DFT results

Compound; Symmetry; Case; Functional; Remark; Result
wurtzite aluminum nitride; -; Li_{Al} center, charge -2, atom: Al with 4 N at 1.81 to 1.91 Å, 3.1 Å from the defect; r2SCAN; -; "QTAIM atomic charge of Al in the ground state 2.40 e; defect-induced change in the Bader charge on aluminum 0.00 e"
t-phase Hf0.5Zr0.5O2 (P42/nmc) with 3.12% Mg (cation-site basis) and 1.56% compensating O vacancies (O-site basis); -; coherent with the (111) plane of the polar phase at -3% biaxial strain, in its own most stable orientation, one SQS supercell (Zr16Hf15MgO63); PBEsol; "not checked against measurements; the tetragonal cell is distorted, and is tetragonal only on average"; "smallest of the three pseudocubic lattice parameters 5.112 Å; intermediate edge length of the pseudocubic cell 5.116 Å; longest pseudocubic lattice parameter 5.246 Å"
ZrSiO4; I41/amd; P on Si's site, charge +1, atom: Si with 4 O at 1.62 to 1.63 Å, 3.6 Å from the defect; PBEsol ΔSCF on r2SCAN geometries; "such values missed their lab check; the frozen core may make Si's shifts 10 to 20% too large"; EB(Si 2p) − EB(Si 2p, perfect crystal) 0.24 eV
Rh2Si; Pnma; 0.2 at.% excess Si; PBEsol + transition-state theory with r2SCAN vibrations; "the same calculation in r2SCAN missed its lab check on diffusion in compounds; a lower path may exist"; "local Arrhenius slope at 300 °C, as an activation energy, of the net-transport (not tracer) diffusivity of Si in the b direction 1.47 eV; log₁₀ of the b-axis Si diffusivity for net mass transport (not the tracer diffusivity) in cm²/s at 100 °C -26.7; log₁₀ of the b-axis Si diffusivity for net mass transport (not the tracer diffusivity) in cm²/s at 300 °C -19.8; log₁₀ of the b-axis Si diffusivity for net mass transport (not the tracer diffusivity) in cm²/s at 400 °C -17.9"
regular Si-O bond near the interface of SiO2 on Si(001); -; 0.7 Å into the amorphous SiO2 from interface 1, total charge 0, reaction: among the atoms of Si-O + H2O, a step that breaks O-H and forms Si-O and O-H; r2SCAN+rVV10; "one path at one site in one model; not checked against measurements"; energy of the final state with respect to the neutral site plus free H2O 0.71 eV
solid Rh(C6H4F3)(PMe3)(C2H4) (C6H4F3 has SMILES FC(F)(F)[c-]1cccc1); -; molecular crystal, space group Pbca, 8 formula units per primitive cell; r2SCAN+rVV10//rev-vdW-DF2; the same calculation in rev-vdW-DF2 missed its lab check on differences between like compounds; "electronic sublimation energy (no vibrational corrections) 114.9 kJ mol⁻¹; sublimation enthalpy at 298 K, estimated as the static lattice energy magnitude minus 2RT 110.0 kJ mol⁻¹"
reaction 5 Mo((CH3)3CN)2(N(CH3)2)2(g) + 3 SiCl4(g) → Mo5Si3(s) + 10 CH3C(CH2)CH3(g) + 10 CH3NCH2(g) + 4 H2(g) + 5 N2(g) + 12 HCl(g); -; -; ωB97M(2) with measured sublimation enthalpies and rev-vdW-DF2's formation energy of the solid; the same calculation in ωB97M-V missed its lab check; enthalpy of reaction at 298 K 18.78 eV
amorphous Al2O3 substrate (OH density 7.2/nm²) after the Mo(NtBu)2(NMe2)2 precursor chemisorbs on O-H* and loses one amido ligand as dimethylamine to leave O-Mo(NtBu)2(NMe2)*; -; reaction Mo(NtBu)2(NMe2)* + H2 → MoH(NtBu)2* + HNMe2, 2.22 nm² supercell, gas pressure 10 Pa; transition-state theory on r2SCAN+rVV10; "not checked against measurements; one patch of a glass that a learned potential made; the precursor's own reaction is doubtful; the slab has a lower form"; "log10(r_net / s⁻¹) per site at 150 °C, competing reactions neglected -12.7; log10(r_net / s⁻¹) per site at 250 °C, competing reactions neglected -9.8; log10(r_net / s⁻¹) per site at 350 °C, competing reactions neglected -7.8; log10(r_net / s⁻¹) per site at 450 °C, competing reactions neglected -6.4"
amorphous In-Ga-Zn oxide (In:Ga:Zn = 2:2:1); -; O atom (neighbours Ga at 1.86 Å (which has 5 O), Ga at 1.88 Å (4 O), Zn at 2.13 Å (5 O)), defect-free, quenched sample 2; r2SCAN ΔSCF; "not checked against measurements; a learned potential made the glass"; oxygen 1s core-level binding energy minus its mean value in the film without defects -0.60 eV
low-density a-InGaZnO4 (ρ = 4.75 g/cm³); -; "O atom (bonded to 2 Ga and 1 Zn; 3.02 Å from the defect) at an O vacancy holding two H (charge +2; as one H on metal and a hydroxyl; the missing O was bonded to 1 In and 3 Zn; nearest metals Zn at 1.9 Å, In at 1.9 Å, Zn at 2.0 Å, Zn at 3.1 Å and Zn at 3.2 Å)"; r2SCAN; "such values missed their lab check; a learned potential made the glass"; "nuclear quadrupole coupling constant C_Q of ¹⁷O 5.29 MHz; quadrupolar asymmetry parameter ηQ 0.24"
bixbyite indium oxide; Ia-3, #206; Sb_{In} center, energetically preferred configuration in each charge state; HSE06; not checked against measurements; "lowest principal elastic dipole moment at charge +2 and EF = Ev (positive sign: defect expands the lattice) -3.0 eV; middle eigenvalue of the elastic dipole tensor, charge state +2, EF at the valence band maximum (positive for lattice expansion) -3.0 eV; highest principal component of the elastic dipole tensor, P_max (charge state +2, Fermi level at the valence band maximum, positive for expansion of the host) 2.1 eV"
gas-phase dissociative electron attachment e⁻ + SiH3(OPh) → SiH2(OPh)⁻ + H; -; -; CCSD(T)//ωB97X-D3(BJ); not checked against measurements; thermochemical threshold Eth(0 K) 2.22 eV
formation of surface-bound cyclopentadiene and H* from cyclo[CH2CH2CHCHCH]* on TiN(100) terminated by both nitrogen and titanium; -; -; harmonic transition-state theory on r2SCAN+rVV10//rev-vdW-DF2; the same calculation in rev-vdW-DF2 missed its lab check on barriers; "log10 of the forward rate constant in s⁻¹ at 200 °C 0.8; log10 of the forward rate constant in s⁻¹ at 300 °C 3.0; log10 of the forward rate constant in s⁻¹ at 400 °C 4.6; log10 kb (s⁻¹ per site, unit coverages) at 300 °C 9.2"
polar Pca2₁ phase of ZrO2 with 6.25 cat.% Ge; -; (001) layer under equibiaxial strain of +1%, one Zr30Ge2O64 special quasi-random cell, domain-wall-free switching with interchange of spacer and polar sublayers; r2SCAN+rVV10; not checked against measurements; "energy barrier for polarization reversal 12.1 meV per formula unit; relative energy of the reversed state (initial state = 0, dopants not redistributed) 0.0 meV per formula unit; Ps = ΔP/2 along the c axis 38.7 μC/cm2"
AuLi3; Fm-3m, #225; DFT-r2SCAN optimised crystal structure; LAK; the lattice has imaginary phonons at 295 K in one or more functionals; "specific Sharvin conductance, (001) plane 0.630 ×10¹⁵ S/m²; specific Sharvin conductance, (110) plane 0.571 ×10¹⁵ S/m²; specific Sharvin conductance, (111) plane 0.609 ×10¹⁵ S/m²"
the gas-phase reaction GaH3(thf) → GaH3 + THF; -; thf: tetrahydrofuran; a collision-limit estimate on ωB97M(2)//PBE0-D3(BJ); not checked against measurements; "upper-limit estimate of log10(k∞ / s⁻¹) at T = 200 °C 8.8; upper-limit estimate of log10(k∞ / s⁻¹) at T = 300 °C 10.1; upper-limit estimate of log10(k∞ / s⁻¹) at T = 400 °C 11.1"